{"compound": "SrCu", "space_group": "P6_3/mmc", "method": "linear response in PBEsol", "electron-phonon coupling λ": 0.15}
{"compound": "Cs3NaSiO4", "space_group": "P212121", "system": "temperature: 300", "method": "Boltzmann equation in PET-MAD, on a structure that the potential relaxed and DFT didn't", "mean width of the phonons, as a share of their frequency, at 300 K by the Boltzmann equation in a learned potential [%]": 10.1}
{"compound": "K3NbWO7", "space_group": "Cmc2_1", "method": "at 0 K, r2SCAN+rVV10", "largest clamped Pockels coefficient r [pm/V]": 35.87, "largest clamped n³r [pm/V]": 312.4, "clamped n³r over the permittivity along the field in the best direction [pm/V]": 12.81}
{"compound": "ThMgH6", "space_group": "R-3m", "method": "r²SCAN", "density [g/cm³]": 5.69, "energy above competing phases [meV/atom]": 34, "cohesive energy [eV/atom]": 3.11}
{"compound": "LiAuSn", "space_group": "F-43m", "method": "r²SCAN", "least plasma energy over polarisations [eV]": 7.23, "share of sunlight that a flat surface absorbs [%]": 21, "plasmonic quality −ε1/ε2 at 633 nm": 2.90, "reflectance at 633 nm [%]": 86, "transmittance of daylight through a film 10 nm thick [%]": 52}
{"compound": "Ti2RhIr", "space_group": "P4/mmm", "method": "r²SCAN", "calculated band gap [eV]": 0.00}
{"compound": "cubic perovskite CaNiH3", "method": "r²SCAN", "resistivity at 300 K [μΩ cm]": 2.6}
{"compound": "Sr2Bi2IBr", "space_group": "P4/nmm", "method": "r2SCAN, from the optical spectrum", "plasma energy of the free electrons [eV]": 5.14}
{"compound": "antiperovskite Ni3InN", "method": "r²SCAN", "rise of pressure for each kelvin at fixed volume and 300 K by r2SCAN [MPa/K]": 6.66}
{"compound": "NaMgSn", "space_group": "P6_3/mmc", "method": "r2SCAN+rVV10", "density [g/cm³]": 3.73, "energy above competing phases [meV/atom]": 63, "cohesive energy [eV/atom]": 2.35, "states at Fermi level [per eV per atom]": 0.38}
{"compound": "AgZn2GaTe4", "space_group": "I-42m", "method": "DD-r2SCANH with spin-orbit coupling", "excess of the least direct gap over the band gap by DD-r2SCANH [eV]": 0.00}
{"compound": "SrNi2Ge2", "space_group": "I4/mmm", "method": "r²SCAN", "volume [Å³ per atom]": 17.8}
{"compound": "Li2Sb", "space_group": "Fm-3m", "method": "r²SCAN", "least plasma energy over polarisations [eV]": 4.62, "share of sunlight that a flat surface absorbs [%]": 36, "plasmonic quality −ε1/ε2 at 555 nm": 1.65, "reflectance at 555 nm [%]": 58, "transmittance of daylight through a film 10 nm thick [%]": 91, "contrast of the reflectance between polarisations at 555 nm [points]": 0}
{"compound": "BiTiSbO6", "space_group": "P312", "method": "r²SCAN", "electronic permittivity": 5.41, "lowest optical vibration [cm⁻¹]": 25, "highest vibration at Γ, with the longitudinal shift [cm⁻¹]": 706}
{"compound": "BaSr2NiO4", "space_group": "Immm", "method": "r2SCAN+U+rVV10", "calculated least direct gap [eV]": 2.65}
{"compound": "LaAgBi2", "space_group": "P4/nmm", "method": "r²SCAN", "volume [Å³ per atom]": 28.6}
{"compound": "BaCu2Sn2", "space_group": "I4/mmm", "method": "r²SCAN", "density [g/cm³]": 6.96, "cohesive energy [eV/atom]": 3.63, "states at Fermi level [per eV per atom]": 0.371}
{"compound": "RbICl", "space_group": "I4/mmm", "method": "HSE", "calculated band gap [eV]": 2.83}
{"compound": "Ag2TaVO6", "space_group": "R3", "method": "r²SCAN", "formation energy [eV per atom]": -1.96}
{"compound": "CdTc2O7S", "space_group": "P3m1", "method": "an optimally tuned hybrid (PBE-based)", "tuned share of exact exchange at short range [%]": 33.1, "spread of the Wannier function that it's tuned on [Å²]": 4.29}
{"compound": "CePdGe", "space_group": "Pnma", "method": "r²SCAN", "net magnetic moment [μB per atom]": 0.00}
{"compound": "gallium antimonate (GaSbO4)", "space_group": "I4_1md", "method": "a calculation of effective masses (r2SCAN on HSE06's structure, without spin-orbit coupling)", "mean hole mass [mₑ]": 1.57, "density-of-states mass of the electrons [mₑ]": 0.26, "electron mass in the lightest direction [mₑ]": 0.24, "electron mass in the heaviest direction [mₑ]": 0.28, "electrons' distance to the next band at their edge [eV]": 3.34, "density-of-states mass of the holes [mₑ]": 1.52}
{"compound": "Na3AsS4", "space_group": "P63mc", "method": "r²SCAN", "density [g/cm³]": 2.07, "cohesive energy [eV/atom]": 3.09}
{"compound": "KAu(SeH)2", "space_group": "C2", "method": "r2SCAN+rVV10", "volume [Å³ per atom]": 23.4}